DFT results

Within DFT-r2SCAN, tetragonal InFeTaHf$_5$ (P4mm, no. 99) is found to have a ρ of 12.83 g/cm³, a ΔE vs. competing phases of 71 meV per atom, an atomisation energy per atom of 5.92 eV/atom and a density of states at the Fermi level of 0.86 per eV per atom.
orthorhombic BaKSb (Pnma, no. 62) was studied in DFT-PBE, where its ρ equals 3.77 g/cm³, its ΔE vs. competing phases equals -20 meV per atom and its atomisation energy per atom equals 2.61 eV/atom.
tetragonal GdAsSe (P4/nmm, no. 129) was studied in DFT-r2SCAN, where its ρ equals 7.56 g/cm³, its ΔE vs. competing phases equals 19 meV per atom, its atomisation energy per atom equals 4.76 eV/atom and its density of states at the Fermi level equals 0.08 per eV per atom.
Within DFT-PBE, tetragonal PtNi$_2$Fe$_2$ (P4/m, no. 83) is found to have a ρ of 11.38 g/cm³, a ΔE vs. competing phases of 11 meV per atom, an atomisation energy per atom of 5.11 eV/atom and a density of states at the Fermi level of 0.72 per eV per atom.
tetragonal ordered Mg$_{0.5}$Zn$_{0.5}$Pt (P4/mmm, no. 123) was studied in DFT-r2SCAN, where its ρ equals 13.46 g/cm³, its atomisation energy per atom equals 4.41 eV/atom and its density of states at the Fermi level equals 0.22 per eV per atom.
tetragonal strontium fluoroiodide (P4/nmm, no. 129) was studied in rev-vdW-DF2, where its ρ equals 4.87 g/cm³ and its ΔE vs. competing phases equals -52 meV per atom.
triclinic BiRbClF$_6$ (P$\bar{1}$, no. 2) was studied in DFT-r2SCAN, where its ρ equals 4.43 g/cm³, its ΔE vs. competing phases equals 12 meV per atom and its atomisation energy per atom equals 3.20 eV/atom.
tetragonal Al$_8$Rh$_4$Sc (I4/mmm, no. 139) was studied in DFT-PBE, where its ρ equals 5.53 g/cm³, its ΔE vs. competing phases equals 50 meV per atom, its atomisation energy per atom equals 4.97 eV/atom and its density of states at the Fermi level equals 0.45 per eV per atom.
monoclinic Be$_3$OF$_4$ (P2/m, no. 10) was studied in DFT-r2SCAN, where its ρ equals 2.54 g/cm³, its ΔE vs. competing phases equals 36 meV per atom and its atomisation energy per atom equals 5.53 eV/atom.
Within DFT-r2SCAN, monoclinic Cu$_3$K$_2$O$_4$ (C2/m, no. 12) is found to have a ρ of 3.83 g/cm³, a ΔE vs. competing phases of 45 meV per atom, an atomisation energy per atom of 3.76 eV/atom and a density of states at the Fermi level of 0.27 per eV per atom.
tetragonal ordered LiBr$_{0.2}$Cl$_{0.8}$ (I4/m, no. 87) was studied in DFT-PBE, where its ρ equals 2.38 g/cm³ and its atomisation energy per atom equals 3.30 eV/atom.
cubic CuMn$_3$C (Pm$\bar{3}$m, no. 221) was studied in DFT-PBE, where its ρ equals 6.91 g/cm³, its atomisation energy per atom equals 4.52 eV/atom and its density of states at the Fermi level equals 0.55 per eV per atom.
rhombohedral cesium heptafluorotungstate(VI) (R3m, no. 160) was studied in DFT-PBE, where its ρ equals 4.22 g/cm³, its ΔE vs. competing phases equals -103 meV per atom and its atomisation energy per atom equals 4.72 eV/atom.
hexagonal NbPbS$_2$ (P6$_3$/mmc, no. 194) was studied in r2SCAN+rVV10, where its ρ equals 6.97 g/cm³, its ΔE vs. competing phases equals -32 meV per atom, its atomisation energy per atom equals 5.07 eV/atom and its density of states at the Fermi level equals 0.27 per eV per atom.
NiAu(CN)3 (P21/m) was studied in DFT-r2SCAN, where its ρ equals 4.45 g/cm³, its ΔE vs. competing phases equals 441 meV per atom and its atomisation energy per atom equals 5.23 eV/atom.
Within DFT-r2SCAN, tetragonal PtV$_3$ (P4/mmm, no. 123) is found to have a ρ of 10.43 g/cm³ and an atomisation energy per atom of 5.26 eV/atom.
tetragonal V$_4$Cs$_2$O$_9$ (I$\bar{4}$2d, no. 122) was studied in r2SCAN+U, where its ρ equals 4.03 g/cm³.
Mn3Ge2Sb (Cmcm) was studied in DFT-r2SCAN, where its ρ equals 6.68 g/cm³, its ΔE vs. competing phases equals 39 meV per atom, its atomisation energy per atom equals 3.47 eV/atom and its density of states at the Fermi level equals 0.34 per eV per atom.
orthorhombic Co$_3$Cs$_2$S$_4$ (Ibam, no. 72) was studied in DFT-r2SCAN, where its ρ equals 4.29 g/cm³, its ΔE vs. competing phases equals -46 meV per atom and its atomisation energy per atom equals 3.90 eV/atom.
tetragonal OsCr$_2$O$_6$ (P4$_2$/mnm, no. 136) was studied in r2SCAN+U, where its ρ equals 7.10 g/cm³ and its density of states at the Fermi level equals 0.275 per eV per atom.
Within DFT-PBE, cubic Mg$_3$Tm (Pm$\bar{3}$m, no. 221) is found to have a ρ of 4.04 g/cm³, a ΔE vs. competing phases of 11 meV per atom and a density of states at the Fermi level of 0.83 per eV per atom.
Within DFT-PBE, orthorhombic Co$_2$ZrSi$_4$ (Cmcm, no. 63) is found to have a ρ of 5.48 g/cm³, a ΔE vs. competing phases of 47 meV per atom, an atomisation energy per atom of 5.53 eV/atom and a density of states at the Fermi level of 0.38 per eV per atom.
NiPI7 (P63) was studied in DFT-r2SCAN, where its ρ equals 4.07 g/cm³, its ΔE vs. competing phases equals 34 meV per atom and its atomisation energy per atom equals 2.02 eV/atom.
orthorhombic VLiRb$_2$O$_4$ (Cmc2$_1$, no. 36) was studied in DFT-PBE, where its ρ equals 3.43 g/cm³, its ΔE vs. competing phases equals -41 meV per atom and its atomisation energy per atom equals 4.88 eV/atom.